Calculated properties

SCAN run on K4NaLiB2P4 in Cm (remark: doubtful) finished: electron effective mass = 0.97 m_e
r2SCAN+D3(BJ) run on AgGaP2Se6 in P-31c, -0.5% biaxial strain in the (0001) plane finished: electron effective mass = 0.22 m_e
PBEsol run on MgGeO3 in No. 146 finished: electron effective mass = 0.31 m_e
LDA run on MgHCl in No. 194, +0.75% biaxial strain parallel to (11-20) finished: electron effective mass = 0.38 m_e
r²SCAN run on SnS, two-dimensional structure (remark: doubtful: it relaxed to a cell whose proportions differ from the given one's by over 8%) finished: electron effective mass = 0.26 m_e
HSE06 run on Ti2P2O9 in No. 14, +0.8% [010] uniaxial strain (remark: doubtful) finished: electron effective mass = 5.37 m_e
PBEsol+D3(BJ) run on SiSe2 in No. 140 (remark: doubtful: it relaxed to a cell whose proportions differ from the given one's by over 8%) finished: electron effective mass = 0.43 m_e
PBEsol run on Sr2Zr3O8 in No. 12 finished: electron effective mass = 1.22 m_e